Computed values

We ran HSE06-D3(BJ)//r²SCAN+rVV10 on the reaction Si2H6(g) → SiH3* + SiH3* (dissociative adsorption; SiH3 goes to the Si atom and SiH3 to the Sn atom) at the two atoms of one dimer (bare Si and bare Sn) on otherwise hydrogen-terminated Si(001) 2x1 surface (2.36 nm² cell) (remark: not checked against measurements) and found that its adsorption energy before reaction (negative if bound) is -0.69 eV and its reaction energy relative to the separated reactants, product at the best site found is -2.33 eV. When the reaction O-H* + Al(OiPr)3 → O-Al(OiPr)2* + iPrOH (first ligand exchange) on hydroxylated α-Al2O3(0001), with 15.3 bridging OH per nm² (1.37 nm² cell) is calculated with rev-vdW-DF2//r²SCAN+rVV10 (remark: not checked against measurements), the adsorption energy before reaction (negative if bound) is -2.76 eV and the reaction energy at the most stable site found, from separated reactants to separated products is -1.89 eV. When the reaction PH3(g) → PH2* + H* (dissociative adsorption; PH2 goes to the Si atom and H to the C atom) at an atom of a step's edge and a top atom bonded to it (bare Si and bare C) on otherwise H-covered 4H-SiC(000-1) with bilayer steps (2.62 nm² cell) is calculated with ωB97M-V//r²SCAN+rVV10 (remark: not checked against measurements), the adsorption energy before reaction (negative if bound) is -0.79 eV and the product energy referenced to the separated reactants is -2.98 eV. When the reaction Si3H8(g) + H* → SiH3* + Si2H6(g) (exchange with a surface group; the molecule's Si atom gives one of its own H atoms to the leaving group, and takes the surface's) at a surface Si atom on H-terminated Si(001)-(2×1) under +1.5% in-plane strain (2.44 nm² cell) is calculated with r²SCAN+rVV10 (remark: not checked against measurements), the adsorption energy before reaction (negative if bound) is -0.44 eV, the E(separated products) − E(separated reactants) is -0.23 eV, the energy of reaction from isolated reactants to adsorbed products, before any product desorbs is -0.48 eV and the ΔE_des of the gaseous product is 0.25 eV. We ran r²SCAN+rVV10 on the reaction (O)2Zr(C5H5)(NMe2)* + H2O → (O)2Zr(C5H5)(OH)* + HNMe2 (co-reactant's ligand exchange; following O-H* + ZrCp(NMe2)3 → O-Zr(C5H5)(NMe2)2* + HNMe2 and then O-H* + O-Zr(C5H5)(NMe2)2* → (O)2Zr(C5H5)(NMe2)* + HNMe2; the grafted Zr is bonded to three O of the surface) on hydroxylated monoclinic ZrO2(-111) with 4.5×10¹⁴ cm⁻² bridging OH groups (1.33 nm² cell) (remark: not checked against measurements) and found that its adsorption energy before reaction (negative if bound) is -1.17 eV, its E(separated products) − E(separated reactants) is -0.38 eV, its reaction energy at the most stable site found, from separated reactants to separated products is -0.66 eV, its energy of reaction from isolated reactants to adsorbed products, before any product desorbs is -1.71 eV and its ΔE_des of the gaseous product is 1.33 eV. We ran ωB97M-V//r²SCAN+rVV10 on the reaction O-H* + SiMe3(NMe2) → O-SiMe3* + HNMe2 (first ligand exchange) on hydroxylated wurtzite ZnO(10-10), with 3.0 terminal OH, 3.0 bridging OH and 3.0 H2O per nm² (1.34 nm² cell) (remark: not checked against measurements) and found that its adsorption energy before reaction (negative if bound) is -0.72 eV, its E(separated products) − E(separated reactants) is -0.49 eV, its reaction energy at the most stable site found, from separated reactants to separated products is -0.90 eV, its energy of reaction from isolated reactants to adsorbed products, before any product desorbs is -0.94 eV and its ΔE_des of the gaseous product is 0.45 eV. When the etch step (*O)Si(CH3)3 + SF4(g) → (*O)SiF(CH3)2 + CH3(SF3)(g) (SF4 replacing CH3) on TMS-capped α-cristobalite SiO2(101) (2.4 OTMS/nm², 2.4 OH/nm²) (1.63 nm² cell) is calculated with HSE06-D3(BJ)//r²SCAN+rVV10 (remark: not checked against measurements), the adsorption energy before reaction (negative if bound) is -0.26 eV, the energy of reaction between the separated reactants and the separated products is -1.89 eV, the reaction energy from the separated reactants to the separated products, at the best site found is -2.14 eV and the energy of reaction from the isolated reactants to the adsorbed products, without desorption is -2.48 eV. When the reaction C2H4(g) → C2H4* (addition to dangling bonds; one C atom bonds to each site) at the two atoms of one dimer (bare Ge and bare Ge) on otherwise hydrogen-terminated Si(001) 2x1 surface (2.36 nm² cell) is calculated with RPBE//r²SCAN+rVV10 (remark: not checked against measurements), the adsorption energy before reaction (negative if bound) is -0.08 eV and the product energy referenced to the separated reactants is -0.79 eV. When the reaction AsH3(g) → AsH2* + H* (dissociative adsorption; AsH2 goes to the Ge atom and H to the Sn atom) at the two atoms of one dimer (bare Ge and bare Sn) on clean Ge(001)-2×1 (2.56 nm² cell) is calculated with RPBE//r²SCAN+rVV10 (remark: not checked against measurements), the adsorption energy before reaction (negative if bound) is -0.21 eV and the product energy referenced to the separated reactants is -0.63 eV. We ran RPBE//r²SCAN+rVV10 on the ligand transfer F* + HBr → Br* + HF, which hands Br to a top Ga atom (originally bonded to 3 F and 2 O) on fluorinated β-Ga2O3(010), θ(F) = 11.6 nm⁻² (1.37 nm² cell) (remark: not checked against measurements; the surface is metastable, as it has a lower form) and found that its adsorption energy before reaction (negative if bound) is 0.01 eV, its energy of reaction between the separated reactants and the separated products is -0.39 eV, its energy of reaction from the isolated reactants to the adsorbed products, without desorption is -0.80 eV and its energy change on desorption of the gaseous product is 0.42 eV. When the reaction NH2* + aniline → NHPh* + NH3 (surface group's replacement) on GaN(10-10) with Ga-NH2 and N-H surface groups, one on each top Ga and N atom (0.99 nm² cell) is calculated with rev-vdW-DF2//r²SCAN+rVV10 (remark: not checked against measurements), the adsorption energy before reaction (negative if bound) is -0.62 eV, the E(separated products) − E(separated reactants) is -0.12 eV, the reaction energy at the most stable site found, from separated reactants to separated products is -0.24 eV, the energy of reaction from isolated reactants to adsorbed products, before any product desorbs is -0.57 eV and the ΔE_des of the gaseous product is 0.45 eV. When the ligand transfer F* + HCl → Cl* + HF, which hands Cl to the added Al atom (originally bonded to 5 F) on α-AlF3(01-12) with one added AlF3 unit (1.92 nm² cell) is calculated with rev-vdW-DF2//r²SCAN+rVV10 (remark: not checked against measurements), the adsorption energy before reaction (negative if bound) is -0.91 eV, the energy of reaction between the separated reactants and the separated products is 0.31 eV, the energy of reaction from the isolated reactants to the adsorbed products, without desorption is 0.12 eV and the energy change on desorption of the gaseous product is 0.20 eV. We ran rev-vdW-DF2//r²SCAN+rVV10 on the reaction OH* + EtSH → SEt* + H2O (surface group's replacement) on bixbyite In2O3(111) ALD starting surface with 3.4 bridging hydroxyls (OH) per nm² (1.78 nm² cell) (remark: not checked against measurements) and found that its adsorption energy before reaction (negative if bound) is -0.72 eV, its E(separated products) − E(separated reactants) is -0.65 eV, its energy of reaction from isolated reactants to adsorbed products, before any product desorbs is -1.38 eV and its ΔE_des of the gaseous product is 0.74 eV. When the reaction SiH2Cl2(g) → SiH2Cl* + Cl* (dissociative adsorption; the two halves go to facing atoms of two dimer rows) at whichever two nearby dimer atoms give the lowest path (bare Ge and bare Ge) on clean Ge(001)-2×1 at an in-plane strain of +1.5% (2.64 nm² cell) is calculated with HSE06-D3(BJ)//r²SCAN+rVV10 (remark: not checked against measurements), the adsorption energy before reaction (negative if bound) is -0.72 eV, the product energy referenced to the separated reactants is -1.32 eV and the reaction energy relative to the separated reactants, product at the best site found is -1.71 eV. When the reaction O-GaEt2* + H2O → O-GaEt(OH)* + C2H6 (co-reactant's ligand exchange; following O-H* + GaEt3 → O-GaEt2* + C2H6; the grafted Ga is bonded to two O of the surface) on amorphous InGaZnO4 with 6.9 OH per nm² (1.16 nm² cell) is calculated with RPBE//r²SCAN+rVV10 (remark: not checked against measurements; one patch of a glass that a learned potential made; other bonds change too), the adsorption energy before reaction (negative if bound) is -0.20 eV. We ran RPBE//r²SCAN+rVV10 on the etch step *Ti + *OH + HCl(g) → *Ti-Cl + H2O(g) (HCl turning OH into H2O; once the site has reacted with 1 HCl) on bare anatase TiO2(101) (1.16 nm² cell) (remark: not checked against measurements) and found that its adsorption energy before reaction (negative if bound) is -0.11 eV, its energy of reaction between the separated reactants and the separated products is 0.05 eV, its energy of reaction from the isolated reactants to the adsorbed products, without desorption is -0.10 eV and its energy change on desorption of the gaseous product is 0.14 eV. When the reaction N-H* + SiH3(NiPr2) → N-SiH3* + HNiPr2 (first ligand exchange) on AlN(10-10), with one NH2 on each top Al and one H on each top N (0.93 nm² cell) is calculated with HSE06-D3(BJ)//r²SCAN+rVV10 (remark: not checked against measurements), the adsorption energy before reaction (negative if bound) is -0.59 eV, the E(separated products) − E(separated reactants) is -0.31 eV, the reaction energy at the most stable site found, from separated reactants to separated products is -0.45 eV, the energy of reaction from isolated reactants to adsorbed products, before any product desorbs is -0.67 eV and the ΔE_des of the gaseous product is 0.36 eV. When the reaction Sb(CH3)3(g) → Sb(CH3)2* + CH3* (dissociative adsorption; Sb(CH3)2 goes to the In atom and CH3 to the P atom) at the two atoms of one dimer (bare In and bare P) on InP (001) (clean, 2x4 mixed-dimer reconstruction) (2.77 nm² cell) is calculated with HSE06-D3(BJ)//r²SCAN+rVV10 (remark: not checked against measurements), the adsorption energy before reaction (negative if bound) is -0.99 eV and the product energy referenced to the separated reactants is -1.37 eV. We ran rev-vdW-DF2//r²SCAN+rVV10 on the etch step NF3(g) → F (on 1 Ti) + NF2 (on 1 Ti), where the NF2 is held only through its F, with no bond from its N to the surface (NF3 breaking its N-F bond) on bare tetragonal SrTiO3(001), TiO2-ended (1.21 nm² cell) (remark: not checked against measurements) and found that its adsorption energy before reaction (negative if bound) is -0.34 eV. We ran r²SCAN+rVV10 on the ligand transfer F* + SiCl4 → Cl* + SiFCl3, which hands Cl to a top Zr atom (originally bonded to 6 F) on β-ZrF4(100) (1.54 nm² cell) (remark: not checked against measurements) and found that its adsorption energy before reaction (negative if bound) is -0.56 eV, its energy of reaction from the isolated reactants to the adsorbed products, without desorption is -0.73 eV and its reaction energy from the separated reactants to the separated products, in the surface's lowest form found is -0.29 eV. When the ligand transfer F* + Al(CH3)3 → CH3* + AlF(CH3)2, which hands CH3 to a top Ca atom (originally bonded to 7 F) on CaF2 surface with (111) orientation (1.52 nm² cell) is calculated with rev-vdW-DF2//r²SCAN+rVV10 (remark: not checked against measurements), the adsorption energy before reaction (negative if bound) is -1.26 eV. When the reaction O-H* + ZnEt2 → O-ZnEt* + C2H6 (first ligand exchange) on hydroxylated monoclinic HfO2(001) with 7.6×10¹⁴ cm⁻² bridging OH groups (1.06 nm² cell) is calculated with r²SCAN+rVV10 (remark: not checked against measurements), the adsorption energy before reaction (negative if bound) is -1.18 eV, the E(separated products) − E(separated reactants) is -2.12 eV, the energy of reaction from isolated reactants to adsorbed products, before any product desorbs is -2.48 eV and the ΔE_des of the gaseous product is 0.36 eV. When the etch step SF4(g) → F (on 1 Mg) + SF3 (on 2 Mg and 1 O) (SF4 breaking its S-F bond) on bare MgO(100) slab (1.41 nm² cell) is calculated with r²SCAN+rVV10 (remark: not checked against measurements; the path starts from an adduct), the reactant adsorption energy (negative if bound) is -1.48 eV.